DFT results

crystal & system & method & remark & Ga 2p core-level binding energy shift relative to the Ga average in the defect-free film [eV] \\
\hline
a-InGaZnO4 model prepared by cooling at 270 K/ps & Ga atom (neighbours O at 1.91, 1.93, 2.05, 2.10 and 2.12 Å; H at 1.76 Å; nearest metal Ga at 2.99 Å; 1.76 Å from the defect) at an O vacancy holding one H (charge -1; as H on metal; the missing O was bonded to 2 In and 1 Ga; nearest metals Zn at 1.5 Å, In at 1.9 Å, Zn at 2.1 Å, Zn at 2.6 Å and Ga at 3.0 Å) & r2SCAN ΔSCF & not checked against measurements; a learned potential made the glass; metals trap two of the electrons, and in HSE06 such forms are almost never as stable as charge +1; includes a lasting rearrangement of the glass; without the cell's charged background, about 0.2 eV higher per unit of positive charge & 0.01 \\